DFT results

Al5AgNi4 (P4/mmm); TM; density of states N(E) averaged over approximately EF ± 0.2 eV 0.376 states/eV per atom